Calculations on Pb3TiZr2O9 [Cmmm] (at 12 GPa) with r²SCAN (remark: doubtful) yield a hole effective mass (harmonic mean over directions) of 0.473 mₑ.
With WC, we obtain for PbSrTi₂O₆ [P4mm, #99] (+3% uniaxial strain along [110]) (remark: doubtful) a hole effective mass (harmonic mean over directions) of 1.465 mₑ.
With LDA, we obtain for Y2InGaO6 [R3] (remark: doubtful) a hole effective mass (harmonic mean over directions) of 2.668 mₑ.
Calculations on Ge₂SiN₄ [Pm, #6] (+2% uniaxial strain along [010], other dimensions held) with LDA (remark: doubtful) yield a hole effective mass (harmonic mean over directions) of 1.229 mₑ and a strain energy of 6.326 meV per atom.
Calculations on Ag₂LiScCl₆ [Fm3̄m, #225] (at 3 GPa) with GGA-PBE yield a hole effective mass (harmonic mean over directions) of 1.317 mₑ.
With rev-vdW-DF2, we obtain for MgSnO₂ [P4mm, #99] a hole effective mass (harmonic mean over directions) of 1.718 mₑ.
Calculations on ordered Si₀.₅Ge₀.₅O₂ [P2₁, #4] (+3% biaxial strain in the (001) plane) with GGA-PBE (remark: doubtful) yield a hole effective mass (harmonic mean over directions) of 2.844 mₑ.
With WC, we obtain for PbGeCl₄ [R3̄m, #166] (remark: doubtful) a hole effective mass (harmonic mean over directions) of 1.189 mₑ.
Calculations on Al₂BP₃ [P3m1, #156] with LDA yield a hole effective mass (harmonic mean over directions) of 0.343 mₑ.
With vdW-DF-cx, we obtain for FeGa₃ (iron trigallide) [P4₂/mnm, #136] a hole effective mass (harmonic mean over directions) of 1.270 mₑ.
Calculations on BaSr₂Ti₂SnO₉ [P3m1, #156] with rSCAN yield a hole effective mass (harmonic mean over directions) of 1.167 mₑ.
Calculations on Sc₃Ga₂AlN₆ [P3m1, #156] with GGA-PBE (remark: doubtful) yield a hole effective mass (harmonic mean over directions) of 6.258 mₑ.
Calculations on B₅NP₄ [Cm, #8] with PBE+D3(BJ) yield a hole effective mass (harmonic mean over directions) of 0.299 mₑ.
With GGA-PBEsol, we obtain for YCuSe2 [P21/c] (-3% biaxial strain in the (100) plane) a hole effective mass (harmonic mean over directions) of 0.347 mₑ, a strain energy of 17.04 meV per atom and an average in-plane stress (tensile positive) of -4.589 GPa.
With LDA, we obtain for SnHfSiO6 [P2] (on the lattice of SnGeSiO6) (remark: doubtful) a hole effective mass (harmonic mean over directions) of 1.956 mₑ.
With optB88-vdW, we obtain for HfZrTi₂S₈ [P2/m, #10] a hole effective mass (harmonic mean over directions) of 0.617 mₑ.
Calculations on ordered ZnTe₀.₇₅S₀.₂₅ [Cm, #8] (+2% uniaxial strain along [010]) with GGA-PBEsol yield a hole effective mass (harmonic mean over directions) of 0.231 mₑ, a strain energy of 1.996 meV per atom and a σ (uniaxial, tension positive) of 1.295 GPa.
Calculations on ordered In₀.₂₅Al₀.₇₅N [P3m1, #156] (at 6 GPa) with GGA-PBE yield a hole effective mass (harmonic mean over directions) of 0.754 mₑ.
Calculations on B₂NP [C2/m, #12] with r2SCAN+rVV10 yield a hole effective mass (harmonic mean over directions) of 0.611 mₑ.
Calculations on HfZrGeTiO₈ [I4̄, #82] with RPBE yield a hole effective mass (harmonic mean over directions) of 2.295 mₑ.
With GGA-PBE, we obtain for ScLaBiFeO₆ [R3, #146] (+2.4% biaxial strain in the (0001) plane) (remark: doubtful) a hole effective mass (harmonic mean over directions) of 6.528 mₑ.
Calculations on Sc₂In₂GaN₅ [R3m, #160] (+0.5% biaxial strain in the (0001) plane) with GGA-PBEsol yield a hole effective mass (harmonic mean over directions) of 0.452 mₑ, a strain energy of 0.755 meV per atom and an average in-plane stress (tensile positive) of 2.212 GPa.
With GGA-PBE, we obtain for PbAl₂HfO₆ [P4/mmm, #123] a hole effective mass (harmonic mean over directions) of 0.449 mₑ.
With BLYP, we obtain for Cs₃TiF₇ [P4/mbm, #127] (remark: doubtful) a hole effective mass (harmonic mean over directions) of 3.250 mₑ.